DFT results

formula  case  functional  remark  solution energy (taking up hexagonal Nd2O3 and giving off rutile TiO2) [eV per Nd]  absolute change on doping in the vacuum-level difference between the two faces [eV]
free-standing (110)-cut membrane of rutile-structured TiO₂ (P42/mnm) comprising 6 cationic layers  (2×1) slab cell, clean, 2 Nd-for-Ti substitution and 1 V_O per 38 Å² surface unit cell, dopants at the slab centre  r2SCAN+rVV10  not checked against measurements  0.710  0.45